DFT results

Crystal, Space group, System, Method, Result
LaCu2Sn2, P4/nmm, 119Sn Mössbauer spectrum, r2SCAN meta-GGA, mean isomer shift δ with respect to CaSnO3 or SnO2 1.82 mm/s
La2Co2Ga, Immm, -, r2SCAN meta-GGA, electron occupation of the 5d subshell per lanthanum atom 2.3; DOS-weighted average of E − EF over occupied La 5d states -1.95 eV; electron occupation of the 4f subshell per lanthanum atom 0.2; DOS-weighted average of E − EF over occupied La 4f states -1.30 eV; electron occupation of the 3d subshell per cobalt atom 7.9; DOS-weighted average of E − EF over occupied Co 3d states -1.68 eV
Cl7 In2 Rb1 Sn2, #44, -, r2SCAN+rVV10, E above hull 106 meV atom⁻¹; cohesive energy Ec 3.13 eV atom⁻¹; density ρ 3.40 g/cm3; E_form (SOC) -1.270 eV atom⁻¹
C4H4CuO6, P21212, -, r2SCAN+rVV10, net magnetization 0.07 μB/atom
Be1 P1 Zr2, #11, -, r2SCAN meta-GGA, real relative permittivity (n² − k²) at 633 nm 3.8; imaginary part of the dielectric function at 633 nm 17
Ag1 In1 Ni4, #216, -, r2SCAN meta-GGA, density of electronic states at εF 0.82 per eV per atom
Al4 Lu2 O15 Sr6, #5, -, r2SCAN meta-GGA, EFG Vzz (Lu) -13.1 ×10²¹ V/m²; EFG asymmetry (Lu) 0.32; magnitude of the Lu quadrupole coupling constant 1109 MHz; highest ν_NQR(Lu) 235 MHz
PtGaF6, P-1, -, r2SCAN meta-GGA, cell volume per atom 12.3 Å³/atom
Ag1 Cu2 Pd6, #69, -, r2SCAN meta-GGA, "resistivity × MFP, worst axis 11.5 ×10⁻¹⁶ Ω m²"
Bi1 F6 Na1 Rb1, #163, -, r2SCAN meta-GGA, EFG Vzz (F) 11.2 ×10²¹ V/m²; EFG asymmetry (F) 0.06
Ir4 Rh1 Y5, #123, -, r2SCAN meta-GGA, mean net atomic charge of Y from Bader analysis 1.68 e; mean net atomic charge of Rh from Bader analysis -1.49 e; mean net atomic charge of Ir from Bader analysis -1.73 e
C6H8N6, #15, -, r2SCAN+rVV10 shifted to the HSE06 gap, refractive index at 19° from [001] at a wavelength of 589 nm 1.53; refractive index along the b axis at 589 nm 1.87; refractive index at 589 nm in a direction 21° from the a axis 2.04